First-principles data

Q: What does DFT-PBEsol give for Ni-substituted polar orthorhombic ZrO₂ with Ni on 6.25% of cation sites and 3.12% of the O sites vacant to compensate it (unstressed, one Zr₃₀Ni₂O₆₂ SQS, uniform polarization inversion, SA-type oxygen displacement across the cation planes, Pbcm structure on the path) (remark: not checked against measurements)?
A: The transition-state energy for polarization switching, relative to the initial polar state is 139.3 meV per formula unit, the energy of the polarization-reversed state with respect to the starting state, for a fixed dopant arrangement is 26.8 meV per formula unit and the switched charge density along c divided by two (Ps) is 70.4 μC/cm².

Task: estimate the HSE06 ΔSCF on r2SCAN+rVV10 geometries result for a Cl atom (in ClMoO2; bonded to Mo, and to Ga of the surface) of the adsorbed product of the step MoO2Cl2 → MoO2Cl* + Cl* on β-Ga₂O₃ (010) surface without adsorbates (surface coverage 0.73 nm⁻²) (remark: not checked against measurements; the surface is metastable, as it has a lower form; the product may have lower forms).
Answer: Cl 2p3/2 core-level shift (CLS) from the line of Cl bound to Mo in gas-phase MoO₂Cl₂ -1.41 eV

Q: What does r2SCAN+rVV10//rev-vdW-DF2 give for the reaction CHCHCCHCHC* → CCHCHCCHC* + H* on Si-terminated C49-TiSi2(021) (axes a < c < b) (remark: the same calculation in rev-vdW-DF2 missed its lab check; the surface itself rearranges)?
A: The activation barrier relative to the adsorbed reactant is 0.90 eV.

Task: estimate the scalar-relativistic PBE0 result for a pair of neutral Be and Sc atoms in vacuum (lowest state found, E(AB) − E(A) − E(B)) (remark: not checked against measurements).
Answer: interaction potential at an internuclear distance of 1.3 Å 7.183 eV, interaction potential at an internuclear distance of 1.4 Å 5.289 eV, interaction potential at an internuclear distance of 1.5 Å 3.953 eV, interaction potential at an internuclear distance of 1.6 Å 2.879 eV, interaction potential at an internuclear distance of 1.8 Å 1.407 eV and interaction potential at an internuclear distance of 2 Å 0.226 eV

Task: estimate the PBE0-D3(BJ)//ωB97X-D3(BJ) result for the gas-phase reaction HfCpCl3 + Si(OOH)(OSiH3)3 → Hf(OOSi(OSiH3)3)CpCl2 + HCl (second reactant: a molecular model of a hydroperoxide; surface modeled: silica) (remark: not checked against measurements; the saddle lies below the separated products; another of the model's groups binds in the highest saddle, which may lie too low).
Answer: 298 K activation enthalpy for the singlet channel measured from the separated-reactant asymptote -17.5 kJ mol⁻¹

Q: What does rev-vdW-DF2 give for the NiI₂* → NiI* + I* step on the Ni-terminated δ-Ni₂Si(100) slab (axes b < a < c) (remark: this method missed its lab check; no saddle, as the path falls straight to the products; the top lies below the separated reactants or products)?
A: The maximum energy along the proposed reaction path, relative to the adsorbed reactant is -0.10 eV.

Q: What does RPBE//r2SCAN+rVV10 give for the etch step (*N)2(*NH)SnF + HF(g) + H2O(g) → (*N)2SnF2···*NH2 + H2O(g) (HF adding across the Sn-N back bond (to *NH), with H2O as the proton's relay; Sn in place of the reacting Si atom) on β-Si₃N₄(0001) slab capped with 6.0 NH₂/nm² and 6.0 NH/nm² (in-plane cell area of 1.50 nm²) (remark: r2SCAN+rVV10 missed its lab check on barriers; a lower path may exist)?
A: The reaction barrier measured from the adsorbed initial state is 1.64 eV, the TS energy relative to isolated reactants is 0.87 eV and the reverse activation energy relative to the adsorbed products is 1.57 eV.

Q: What does DFT-r2SCAN give for Ir on Ge's site in GeSi3 (P-4m2) (an ordered alloy)?
A: The nearest-neighbor Ir-Si distance (charge state +1) is 2.32 angstrom, the Δr(Ir) from the lattice site, q = +1 is 0.04 angstrom, the nearest-neighbor Ir-Si distance (charge state -1) is 2.30 angstrom and the Δr(Ir) from the lattice site, q = -1 is 0.06 angstrom.

Q: What does r2SCAN+rVV10 give for a C atom (in CF2; bonded to 2 F, and to O and Si of the surface) of reacted CF2 (turned into CHF2O (with OH from the slab, on Si)) on α-cristobalite SiO2(101) with 4.9 single silanols per nm² (coverage 0.61 per nm²) (remark: other products may be lower)?
A: The length of the C–F bond is 1.37 angstrom, the C(adsorbate)-O(surface) bond distance is 1.38 angstrom, the C(adsorbate)-Si(surface) bond distance is 1.91 angstrom and the height h above the top non-H atom of the adsorbate-free slab is 0.4 angstrom.

Q: What does DFT-PBEsol give for a cluster of 5 Ag atoms on TiN(111) where the next N layer is replaced in full by F (lowest-lying isomer found, unreacted with the support) (remark: the same calculation in r2SCAN+rVV10 missed its lab check; a larger cell may hold a lower, longer shape; an idealized termination)?
A: The island binding energy per atom with respect to well-separated adatoms (> 0 if bound) is 1.45 eV, the ΔE for detaching one adatom to infinite separation on the surface is 1.86 eV, the energy per metal atom referenced to the bulk phase of the metal is 1.60 eV, the binding energy per atom relative to free atoms (positive = bound) is 1.49 eV and the energy to split into supported clusters of 3 and 2 atoms is 1.93 eV.

Task: estimate the r2SCAN+rVV10 result for Mo(110) precovered with 0.5 ML O in threefold hollow sites (2×1), with 3.6 F/nm² then adsorbed (cell area 1.12 nm²).
Answer: q_F from Bader charge analysis, averaged over added F with 3 Mo in the first coordination shell -0.71 e and average F–Mo distance for added F with 3 bonded Mo neighbours 2.230 angstrom

Task: estimate the CCSD(T)//ωB97X-D3(BJ) result for the gas-phase dissociative electron attachment e⁻ + ZrMeCl2 → ZrCl2⁻ + CH3 (remark: not checked against measurements).
Answer: reaction threshold energy from thermochemistry at 0 K 1.58 eV